* HfZrO<sub>4</sub> (hafnium zirconium oxide) (I4<sub>1</sub>/a): LAK (remark: doubtful: it includes the strain energy of another functional's geometry) ΔH<sub>mix</sub> relative to HfO<sub>2</sub> (P42/nmc) and ZrO<sub>2</sub> (P42/nmc) 1.205 meV/atom